Simulation summary

* bare Mo(110), ordered monolayer of the phosphonic acid C18H39O3P (R-PO(OH)2 → RPO3* + H2, R = octadecyl), 3.58 molecules per nm², 1 per cell: optB88-vdW on rev-vdW-DF2 geometries (remark: not checked against measurements) ΔE_rxn per molecule (vs uncoated surface + gas, negative if favourable) -5.51 eV
* OH adsorbed on Ir(111): rev-vdW-DF2 (remark: this method missed its lab check) formation energy (reference species: H₂O(g), H₂(g)) 0.20 eV
* heavily boron-doped β-Ga₂O₃ (C2/m) with dopants occupying 8.33% of the gallium sites (3.2×10²¹ atoms/cm³), periodic array of neutral dopants, site beside 4 O, at the undoped r2SCAN lattice, no spin-orbit coupling: HSE06 on r2SCAN geometries (remark: not checked against measurements; other states lie between the host-like edges) energy separation of filled and empty bands in the doped crystal at the calculated k-points 4.244 eV
* Ni(iPr-dad)2 adsorbed on Al/Ni-terminated NiAl(110), iPr-dad: 1,4-diisopropyl-1,4-diazabutadiene: optB88-vdW//rev-vdW-DF2 (remark: the same calculation in rev-vdW-DF2 missed its lab check on binding energies) harmonic-oscillator adsorption free energy at 10 Pa, 200 °C 0.07 eV, harmonic-oscillator adsorption free energy at 10 Pa, 300 °C 0.37 eV, harmonic-oscillator adsorption free energy at 10 Pa, 400 °C 0.66 eV
* H-precovered GaN(0001), reaction site excepted, reaction NH2* + H* → NH3(g) (recombinative desorption) at two neighbouring top atoms (Ga-NH2 and Ga-H), H on three top atoms in four, 1.05 nm² cell: ωB97M-V//r2SCAN+rVV10 (remark: not checked against measurements; the surface rearranged as it relaxed) ΔE_rxn (separated products) 3.11 eV, surface reaction energy excluding product desorption 1.23 eV, ΔE_des of the gaseous product 1.88 eV
* amorphous 2:1:2 indium-gallium-zinc oxide, O atom (bonded to 1 In, 1 Ga and 2 Zn; 2.95 Å from the defect) at an O vacancy holding two H (charge 0; as two H on metals; the missing O was bonded to 2 In, 1 Ga and 1 Zn; nearest metals Zn at 1.9 Å, In at 2.2 Å, Ga at 2.3 Å, In at 2.6 Å and Zn at 3.1 Å): r2SCAN meta-GGA (remark: such values missed their lab check; a learned potential made the glass; includes a lasting rearrangement of the glass) oxygen-17 quadrupolar coupling C_Q -2.13 MHz, quadrupolar asymmetry parameter η_Q 0.07
* amorphous InGaZnO4 of low density (5.53 g/cm³), In atom (with a share of the trapped electrons; neighbours O at 2.11, 2.12 and 2.13 Å; nearest metal In at 2.68 Å; 2.64 Å from the defect) at an O vacancy holding one H (charge -1; as H on metal; the missing O was bonded to 1 In, 1 Ga and 1 Zn; nearest metals Ga at 1.8 Å, Zn at 1.9 Å, In at 2.6 Å, Ga at 2.8 Å and Ga at 3.4 Å): HSE06 ΔSCF on r2SCAN geometries (remark: not checked against measurements; a learned potential made the glass; metals trap two of the electrons, and in HSE06 such forms are almost never as stable as charge +1; without the cell's charged background, about 0.2 eV higher per unit of positive charge) In 3d binding energy relative to the average for indium in the defect-free film 0.07 eV
* isolated neutral Pd–I atom pair, lowest electronic state found, relative to the separate atoms: scalar-relativistic PBE0 (remark: not checked against measurements) interaction energy ΔE_int at 0.8 Å 677.3 eV, interaction energy ΔE_int at 0.9 Å 429.6 eV, interaction energy ΔE_int at 1 Å 275.2 eV, interaction energy ΔE_int at 1.1 Å 174.9 eV, interaction energy ΔE_int at 1.2 Å 111.0 eV, interaction energy ΔE_int at 1.3 Å 70.68 eV